Compound; Space group; Case; Functional; Absolute Seebeck coefficient S(T = 600 K) at doping level N = 1e+18 cm⁻³ [μV/K]; Absolute Seebeck coefficient S(T = 600 K) at doping level N = 1e+19 cm⁻³ [μV/K]; Absolute Seebeck coefficient S(T = 600 K) at doping level N = 1e+20 cm⁻³ [μV/K]
tetragonal Ca4AsPO; I4mm, No. 107; conduction-band electrons; r2SCAN + SOC; -463; -270; -107